Simulation summary

r²SCAN+rVV10//rev-vdW-DF2 run on Mo((CH3)3CN)2(N(CH3)2)2 adsorbed on Mo(110) precovered with 2.3 (CH3)3CN per nm², 1.75 nm² surface supercell (remark: the same calculation in rev-vdW-DF2 missed its lab check on clean surfaces) finished: adsorption energy (negative values indicate binding) = -2.18 eV, shift in adsorption energy vs. the clean surface (positive if weaker) = 3.10 eV
rev-vdW-DF2 run on Mn adatom on a free-standing 1H-TaS2 monolayer containing a single top-layer S vacancy, adatom arriving from the upper side, at its relaxed position finished: QTAIM charge of Mn = 0.49 e, Hirshfeld spin moment of Mn = 3.98 Bohr magnetons, N↑ − N↓ = 4.32 Bohr magnetons, minimum Mn–S distance = 2.36 Å, minimum Mn–Ta distance = 2.73 Å
rev-vdW-DF2 run on NHNH* dissociation to NHN* and H* on the Mo/N termination of β-Mo2N(001) (remark: not checked against measurements) finished: ΔrE for separately adsorbed species = -0.09 eV
ωB97M-V//ωB97X-D3(BJ) run on gas-phase dissociative electron attachment e⁻ + BCl2(OMe) → BCl2 + OCH3⁻ (remark: not checked against measurements) finished: thermodynamic threshold (T = 0 K) = 4.39 eV
HSE06 + Boltzmann transport with a constant mean free path run on NaTl-type LiCd, relaxed using the r2SCAN functional (remark: the same calculation in r2SCAN missed its lab check) finished: ordinary RH (295 K, B → 0) = 0.664 ×10⁻¹⁰ m³/C
TASK on r²SCAN geometries run on Si (elemental silicon) in P63/mmc, #194, prismatic stacking fault (PSF) on the (11-20) plane, periodic array of 1/2[1-101] faults at 31 Å intervals (remark: not checked against measurements) finished: calculated band-gap shrinkage = 0.083 eV, valence band edge shift with respect to the perfect crystal = 0.051 eV, conduction band offset relative to the perfect crystal (positive upward) = -0.032 eV
r²SCAN+rVV10 on rescaled r²SCAN geometries run on TiSi (titanium monosilicide) in Pnma, #62, interstitial O, H2O and H2 partial pressures of 1 bar each, compound formation neglected (remark: not checked against measurements) finished: log10 of the equilibrium concentration of dissolved O in atoms per host atom at 100 °C = -14.5, log10 of the equilibrium concentration of dissolved O in atoms per host atom at 400 °C = -8.9, log10 of the equilibrium concentration of dissolved O in atoms per host atom at 800 °C = -6.2
HSE06-D3(BJ)//r²SCAN+rVV10 run on H-covered Ge(110) surface, apart from the reacting sites, reaction Al(CH3)3(g) → Al(CH3)2* + CH3* (dissociative adsorption) at two bonded surface atoms (bare Ge and bare Ge), surface cell area 1.36 nm² (remark: not checked against measurements) finished: adsorption energy of the reactant before it reacts (negative values mean binding) = -0.82 eV, E_rxn (product vs. separated reactants) = -2.10 eV
rev-vdW-DF2 run on CH2/Co(0001) adsorption system finished: minimum adsorbate–surface C–Co distance = 1.94 Å, minimum adsorbate–surface H–Co distance = 1.74 Å, r_max(C–H), adsorbate-internal bonds = 1.17 Å
r²SCAN+rVV10 run on NH3 on an otherwise clean Ru(0001) surface, molecular adsorbate, areal density 0.99 nm⁻² finished: surface preparation energy (distortion to the adsorption geometry) = 0.05 eV, deformation energy of the adsorbate = 0.01 eV, interaction energy between the distorted adsorbate and distorted surface = -1.36 eV, nonlocal dispersion contribution to the adsorption energy = -0.20 eV, ZPE change on adsorption = 0.11 eV, highest normal-mode wavenumber of the adsorbate in the harmonic approximation = 3535 cm-1
PBE0-D3(BJ) run on gaseous RuH2(PF3)4 finished: shortest Ru-P distance from centre to ligand = 2.212 Å, maximum Ru-P bond length (center to ligand) = 2.241 Å, Ru–H(ligand) bond length at the Ru centre = 1.634 Å, intrinsic atomic orbital (IAO) charge on the central Ru = -0.14 e, net Bader charge on the Ru center = 0.10 e
rev-vdW-DF2//r²SCAN+rVV10 run on clean Si(001)-(2×1) with its surface layer replaced by Sb, neutral P atom on Si's site, surface cell area 2.36 nm² (remark: r2SCAN+rVV10 missed its lab check) finished: segregation energy to the 2nd atomic layer from the 9th (negative = energetically favored) = 0.04 eV, E(layer 3, between dimer rows) − E(layer 9) = 0.17 eV, layer-9-to-layer-4 segregation energy, inter-row position, negative values favour segregation = 0.12 eV, layer-9-to-layer-4 segregation energy, beneath-dimer-row position, negative values favour segregation = -0.08 eV, ΔE_seg (L9 → L6), <0 favourable = -0.01 eV